Computed values

Formula; Space group; System; Functional; Remark; Result
K4Ag2Au2Se3S; Imm2; -; HSE06; -; mixing energy relative to K2AgAuS2 and K2AgAuSe2 in the P-6m2 structure 0.827 meV/atom
TiPdZn2(110); F-43m; 10.8 Å film; PBEsol; -; work function 4.39 eV
Ta3Nb2W5(110); P2/m; 9.5 Å film; optPBE-vdW; doubtful; average DOS within approximately ±0.2 eV of the Fermi level 0.856 states/eV per atom
Co4AgAl5(110); P4/mmm; 6.0 Å film; HSE06; -; work function 4.63 eV
Pd3Au8; C2/m; Cd substituting for Au (site 3 of 4), 1 in 24; r²SCAN; -; average DOS within approximately ±0.4 eV of the Fermi level 0.294 states/eV per atom
Ga4TeS3; P3m1; Te-site As, 1 in 4; r²SCAN+D4; doubtful; substitution energy 0.27 eV
TaZn3(0001); P63/mmc; 11.1 Å film; r²SCAN+SOC; doubtful: it includes the strain energy of another functional's geometry; specific surface energy 1.91 J m-2
Hf3N2O3; Cmc21; -; MS1; -; "calculated largest eigenvalue gap in the neighborhood of the Fermi level 3.620 eV; calculated electronic gap between occupied and empty levels 3.620 eV"
NiRh2S4; I41/amd; -; PBEsol; -; "a-axis lattice constant 6.768 Å; c 9.591 Å"
KClF2(11-20); R-3m; 10.8 Å film; HSEsol; doubtful: it includes the strain energy of another functional's geometry; specific surface energy 0.15 J m-2
RbLiPdF6; P312; -; r²SCAN; doubtful; m_e* 6.75 m₀
CdO; Fm-3m; Cd-site Er, 1 in 16; PBEsol; -; "average DOS within approximately ±0.4 eV of the Fermi level 0.205 states/eV per atom; spin polarization P close to the Fermi level -85.91 %; net spin magnetic moment per cell 2.797 Bohr magnetons; maximum spin magnetic moment on a single atom 2.701 Bohr magnetons"
Na2AgPbCl6; R3; neutral Ag-on-Na antisite defect (site 2 of 2), 30-atom cell; r²SCAN; -; average DOS within approximately ±0.4 eV of the Fermi level 0.348 states/eV per atom
V2Sn3S10; C2/m; -; rVV10; -; magnetic moment 0.13 μB/atom
BiSbTe2O7; C2; -; r²SCAN; doubtful: two programs disagree under PBEsol; m_e* 0.77 m₀
HfNbN2; P-6m2; neutral C interstitial, 48-atom cell, from the pure elements; r²SCAN; -; formation energy 4.87 eV